At the ωB97M-V//ωB97X-D3(BJ) level, the gas-phase dissociation RuOCl2⁺ → RuCl2⁺ + O (remark: not checked against measurements) shows a dissociation energy at 0 K of 3.82 eV. At the HSE06-D3(BJ)//r²SCAN+rVV10 level, the reaction [C4H9O3P]H* + RuO4 → [C4H9O3P]ORuO2(OH)* at a full inhibitor layer of butylphosphonic acid (bound by BuPO3H2 + OH* → PC4H10O3* + H2O; 3.4 per nm²) on amorphous SiO2 with 4.1 OH per nm² (1.45 nm² cell) (remark: not checked against measurements; one patch of a glass that a learned potential made; the slab has a lower form) shows a reaction energy (from the separated reactants to the adsorbed products) of -2.01 eV. At the r²SCAN on r²SCAN+rVV10 geometries level, a Cl atom (bonded to Mo) of intact adsorbed MoOCl4 on clean (111) surface of iridium (coverage 0.98 per nm²) (remark: partly dissociated, with a bond stretched by over 18%; at best metastable, as a reacted form is lower; a charge-transfer final state, so the main line may lie higher) shows a Bader charge of Cl (with the core hole, counting its charge) of 0.04 e and an adsorbate's gain of Bader electrons with the core hole (which overstates the charge transfer) of 0.87. According to r2SCAN, interstitial H in amorphous Ga-Zn oxide (Ga:Zn = 2:1) (charge -1, with H bonded to Ga at 1.55 Å, and 2.80 Å from the nearest O) (remark: a learned potential made the glass; this method's wavenumbers just missed their lab check) has a highest harmonic wavenumber of H of 1960 cm-1 and a Bader charge of H of -0.37 e. At the transition-state theory on r²SCAN+rVV10 level, the reaction Hf-N-H* + TaCl5 → Hf-N-TaCl4* + HCl (next cycle's ligand exchange; following N-H* + HfCl4 → N-HfCl3* + HCl and then N-HfCl3* + NH3 → N-HfCl2(NH2)* + HCl and then N-HfCl2(NH2)* + NH3 → N-HfCl(NH2)2* + HCl and then N-HfCl(NH2)2* + NH3 → N-Hf(NH2)3* + HCl; the grafted Hf is bonded to one N and two NH2 of the surface) on β-Si3N4(0001) with 6.0 NH2 and 6.0 NH per nm² (1.50 nm² cell) (remark: this method missed its lab check on barriers; a higher saddle may lie on the way; other bonds change too; the products lie above the transition state) shows a log10 of the rate constant of crossing the barrier in s⁻¹ (from the adsorbed state, 100 °C) of 7.7, a log10 of the rate constant of crossing the barrier in s⁻¹ (from the adsorbed state, 200 °C) of 9.1, a log10 of the rate constant of crossing the barrier in s⁻¹ (from the adsorbed state, 300 °C) of 10.0 and a log10 of the rate constant of crossing the barrier in s⁻¹ (from the adsorbed state, 400 °C) of 10.6. According to r²SCAN on r²SCAN+rVV10 geometries, an N atom (bonded to 2 C and Si, and to Al of the surface) of intact adsorbed SiMe3(NMe2) on clean (111) surface of aluminum (coverage 0.91 per nm²) has a Bader charge of N (ground state) of -1.57 e. At the LAK level, Ga4Ca (space group I4/mmm, no. 139) (r2SCAN structure) shows a mean Fermi velocity of 11.3 ×10⁵ m/s. According to DD-PBE0 + transition-state theory with r²SCAN prefactors, interstitial H in amorphous In-Ga-Zn oxide (In:Ga:Zn = 2:1:2) (161-atom sample no. 4) (remark: a learned potential made the glass; the activation energy is too high, to judge by measurements; corrected for the glass's own relaxation) has an activation energy of the defect's diffusivity (charge +1, 100 to 400 °C) of 1.19 eV and a log10 of the diffusivity's Arrhenius prefactor in cm²/s (charge +1, 100 to 400 °C) of -1.6. According to LAK on r²SCAN geometries, a Zn atom (bonded to 5 O and 1 H; to 5 O without the defect; 1.80 Å from the defect) at interstitial H (charge -1; as H on metal; nearest metals Ga at 1.6 Å, Zn at 1.8 Å, Zn at 2.8 Å, Ga at 2.9 Å and Ga at 2.9 Å) in amorphous Ga-Zn-O with Ga:Zn = 1:2 (remark: such values missed their lab check; a learned potential made the glass; usually not the lowest form at this charge) has a quadrupole coupling C_Q of ⁶⁷Zn of -7.4 MHz. At the HSE06 level, interstitial H near the interface of amorphous HfO2 on amorphous Al2O3 (4.6 Å into the amorphous Al2O3 from interface 2, bonded to 1 O at charge +1, bonded to 2 Al at charge -1) (remark: one site in one model) shows a net spin moment (charge state +1) of 0.00 μB, a length of the H atom's shortest bond, to O (charge state +1) of 1.023 Å and an intrinsic atomic orbital (IAO) charge of the H atom (charge state +1) of 0.38 e. According to HSE06 ΔSCF on r²SCAN+rVV10 geometries, a surface O atom (bonded to 2 H and 2 Al; donating 2 H bonds to O; level with the adsorbate-free surface's top heavy atom) beside intact adsorbed CF3COOH on (0001)-oriented α-Al2O3 with its surface hydroxylated to 15.3 bridging OH per nm² (coverage 0.73 per nm²) (remark: its lab check passed, but had no case like this; partly dissociated, with a bond stretched by over 18%) has a core-level O 1s binding energy (from the vacuum level of the adsorbate-free surface, calibrated to one measured line) of 536.53 eV and a core-level O 1s binding-energy shift (relative to the substrate's own line) of 2.37 eV. At the rev-vdW-DF2//r²SCAN+rVV10 level, the reaction SiH3* + H* → SiH2* + H2(g) (elimination from an adsorbed fragment; the group's H leaves with the other site's H) at two bonded surface atoms (Ge-SiH3 and Ge-H) on Ge(110) surface with all other surface sites capped by H (1.36 nm² cell) (remark: not checked against measurements) shows an activation barrier of 1.86 eV. At the r²SCAN molecular dynamics level, the recoil ejection of SiH from the surface of Si(110), with one H on each top Si atom (kick along the outward normal to the group SiH as a whole, which has 3 Si-Si bonds to the surface and whose Si lies 1.22 Å below the highest atom, 1.25 nm² cell at 0 K) (remark: not checked against measurements) shows an outward kinetic energy left to the SiH once it has escaped (estimated after a recoil of 10.53 eV) of 0.35 eV. At the ωB97M-V//r²SCAN+rVV10 level, SiH3Cl on fluorinated monoclinic HfO2(-111) with 18.3 F/nm² (coverage 0.76 per nm², intact) (remark: not checked against measurements; the surface is metastable, as it has a lower form) shows an adsorption energy (negative if bound) of -0.48 eV. According to r²SCAN+rVV10, free-standing h-BN monolayer with one B vacancy and one Au adatom, at 4% biaxial tensile strain (at the transition state for passing through) has a distance from the sheet's mid-plane of 0.62 Å, a Bader charge of Au of 0.79 e, a Hirshfeld moment of Au of 0.00 μB, a net spin moment of 0 μB, a shortest Au-N distance of 1.94 Å and a deformation energy of the sheet of 0.88 eV. At the r2SCAN level, oxygen vacancy in amorphous indium–gallium–zinc oxide (In:Ga:Zn atomic ratio 4:2:3) (168-atom sample no. 2) (remark: a learned potential made the glass; not checked against measurements) shows a mean energy over all O sites, relative to the most stable form found (charge +2, each only locally relaxed) of 1.51 eV and a standard deviation of the energy over all O sites (charge +2, each only locally relaxed) of 0.63 eV. According to r²SCAN+rVV10 on rescaled rev-vdW-DF2 geometries, substitutional Br at a site 4.6 Å below the Pt(111) surface (remark: the same calculation in rev-vdW-DF2 missed its lab check on pure metals) has a substitution energy (Br taken from gaseous HBr minus ½ H2, Pt returned to solid Pt) of 3.26 eV. According to HSE06, Ta2B (space group I4/mcm, no. 140) (r2SCAN structure) (remark: the lattice has imaginary phonons at 295 K in one or more functionals) has a product ρλ of resistivity and mean free path (constant mean free path, along a) of 19.4 ×10⁻¹⁶ Ω m², a product ρλ of resistivity and mean free path (constant mean free path, along c) of 7.21 ×10⁻¹⁶ Ω m² and a product ρλ of resistivity and mean free path (constant mean free path, from the conductivity's mean over directions) of 12.4 ×10⁻¹⁶ Ω m². At the RPBE//rev-vdW-DF2 level, the reaction Al(N(CH3)2)3Br* → Al(N(CH3)2)2Br* + N(CH3)2* on Al-terminated γ-TiAl(110) shows an activation barrier from the adsorbed reactant of 0.57 eV. According to harmonic transition-state theory on optB88-vdW//rev-vdW-DF2, the reaction SiCl3CH3* → CH3* + SiCl3* on Ni-terminated δ-Ni2Si(100) (axes b < a < c) (remark: the same calculation in rev-vdW-DF2 missed its lab check on barriers) has a log10 of the forward rate constant in s⁻¹ (200 °C) of 3.3, a log10 of the forward rate constant in s⁻¹ (300 °C) of 4.8, a log10 of the forward rate constant in s⁻¹ (400 °C) of 5.9, a log10 of the backward rate constant in s⁻¹ (300 °C, per site at unit coverages) of 3.3 and a log10 of the reaction probability per collision from the gas (300 °C) of -2.7. According to rev-vdW-DF2, SiN(CH3)2 adsorbed on Si-terminated C54-TiSi2(111) has a net Bader charge on the adsorbate of -0.14 e, a work function change on adsorption (one adsorbate per 1.36 nm²) of -0.48 eV and a highest harmonic wavenumber of the adsorbate of 3002 cm-1. According to LAK + Landauer transport, MoSi2 (C11b structure) with Mo replaced by W at the (112)[1-10] STGB (2.44 solute atoms per nm²) (remark: the same calculation in r2SCAN missed its lab check on pure metals' clean boundaries; the solute hardly binds there; the solute's site lies off the boundary plane; may not be converged; sensitive to the cell, as the crystal has few channels) has a specific resistance added to the clean boundary's of 0.5 fΩ m², a specific resistance of 16.9 fΩ m², a mean electron reflection probability of 66.2 % and a Landauer conductance per area of 0.03930 ×10¹⁵ S/m². At the DD-RSH-CAM level, Fe on Sn's site in alpha-SnO (space group P4/nmm) (remark: this method missed its lab check) shows an only stable charge of 0.00 e. According to r²SCAN+rVV10, a free-standing (001) film of 8 cation layers cut from polar orthorhombic (Pca21) Hf0.5Zr0.5O2 (polar axis c, Hf and Zr in alternate planes, with 1 × (F⁻ added on the positive face and O replaced by F on the negative face) per 26 Å² cell) (remark: not checked against measurements) has a change from the bulk in the spacing between cation layers 7 and 8 (counted from the polarization's positive face) of -1.0 %. At the HSE06 on r²SCAN geometries level, a Zn atom (bonded to 4 O; to 5 O without the defect; 3.61 Å from the defect) at an O vacancy holding two H (charge 0; as two H on metals; the missing O was bonded to 3 In and 1 Zn; nearest metals In at 2.0 Å, In at 2.5 Å, Zn at 2.5 Å, In at 2.7 Å and In at 2.8 Å) in amorphous 5:1:3 indium-gallium-zinc oxide (remark: such values missed their lab check; a learned potential made the glass; includes a lasting rearrangement of the glass) shows a quadrupole coupling C_Q of ⁶⁷Zn of 32.6 MHz. According to PBEsol ΔSCF on r²SCAN+rVV10 geometries, an F atom (bonded to W, and to Ti of the surface; one of 4 alike) of intact adsorbed WF6 on clean TiN(100) slab (coverage 0.86 per nm²) (remark: not checked against measurements) has a core-level F 1s binding-energy shift (relative to F bonded to W in gaseous WF6, after adding the adsorbate-free surface's work function) of -5.60 eV. According to PBE0-D3(BJ)/SMD//B3LYP-D4, the aqueous cleavage of the Si-Si bond of SiH3-SiH3 (a cluster model of silicon) by OH⁻ with N(CH3)4⁺ (3 further explicit waters, etchant at 1 mol/L, its parts already together, associative path) (remark: this method missed its lab check) has a Gibbs energy of the reactant complex relative to the separated reactants (25 °C) of 20.8 kJ/mol, a Gibbs energy of the first transition state relative to the separated reactants (Si-O forms, 25 °C) of 44.4 kJ/mol, a Gibbs energy of the first intermediate relative to the separated reactants (adduct, 25 °C) of 32.8 kJ/mol, a Gibbs energy of the second transition state relative to the separated reactants (Si-Si breaks, 25 °C) of 36.1 kJ/mol, a Gibbs energy of the second intermediate relative to the separated reactants (with the bond broken and a new group on the center, 25 °C) of 25.4 kJ/mol and a Gibbs energy of the third transition state relative to the separated reactants (H transfer, 25 °C) of 23.3 kJ/mol. According to r2SCAN, V_{Ga}-mediated Be_{Ga} diffusion in β-Ga2O3 (path: the lowest for long-range travel along one line, charge -4) (remark: the pair may not be bound; a rival form or path lies close; not checked against measurements) has a migration barrier at a hydrostatic volume change of -1.5% of 1.672 eV, a migration barrier at a hydrostatic volume change of +1.5% of 1.623 eV, a migration barrier at -2% biaxial strain in the (001) plane of 1.447 eV, a migration barrier at +2% biaxial strain in the (001) plane of 1.718 eV, a migration barrier at -1% strain under uniaxial stress along [100] of 1.594 eV and a migration barrier at +1% strain under uniaxial stress along [100] of 1.703 eV. At the PBEsol level, Mg-doped wurtzite Al0.67Sc0.33N with 6.25% cation substitution and compensating N vacancies on 2.08% of N sites (stress-free, one quasi-random Al29Sc16Mg3N47 cell) shows a longitudinal sound speed along c at open circuit of 8.17 km/s. According to PBEsol, polar orthorhombic (Pca21) HfO2 with Ca on 3.12% of the cation sites and compensating vacancies on 1.56% of the O sites ((111) film at -1% biaxial strain, one quasi-random Hf31CaO63 cell) (remark: not checked against measurements) has a mean static permittivity (at fixed strain) of 21.6, a static permittivity normal to the film (at fixed strain) of 22.7, a mean optical permittivity of 5.07, a static permittivity along the long axis a (at fixed strain) of 19.3, a static permittivity along b (at fixed strain) of 23.2 and a static permittivity along the polar axis c (at fixed strain) of 22.3. At the transition-state theory on r²SCAN+rVV10 level, the reaction C4H9S* → C4H8 + SH* at a full inhibitor layer of butanethiol (bound by BuSH → C4H9S* + ½ H2; 5.7 per nm²) on bare Ru(0001) (1.57 nm² cell) (remark: this method missed its lab check on layers' densities and losses; a lower path may exist; the loss may only thin the layer; the product isn't quite the equation's; with estimated vibrations) shows a log10 of the net rate per site in s⁻¹, ignoring competing reactions (150 °C) of -6.7, a log10 of the net rate per site in s⁻¹, ignoring competing reactions (250 °C) of -2.9, a log10 of the net rate per site in s⁻¹, ignoring competing reactions (350 °C) of -0.3 and a log10 of the net rate per site in s⁻¹, ignoring competing reactions (450 °C) of 1.5. According to HSE06, interstitial O in amorphous In-Ga-Zn oxide (In:Ga:Zn = 1:3:2) (at a site where it rests at charge 0 as a peroxide ion, with O bonded to Ga at 1.87 Å, Zn at 2.13 Å, In at 2.46 Å, and O bonded to In at 2.18 Å, In at 2.26 Å) (remark: a learned potential made the glass; not checked against measurements, and a related check on crystals missed; a single hole may be bound too weakly; one site in one model) has a transition level below conduction band (0/-1) of 0.83 eV, a transition level below conduction band (-1/-2) of 1.54 eV, a transition level above valence band (0/-1) of 2.01 eV and a transition level above valence band (-1/-2) of 1.29 eV.